Calculated properties

TaNbO5 (Pmc21) by HSE06@PBE → calculated band gap 4.59 eV
rhombohedral PtAu intermetallic (R-3m, rhombohedral), (10-10) slab, d<sub>slab</sub> = 5.8 Å by EAM (force field) → surface formation energy 0.85 J/m^2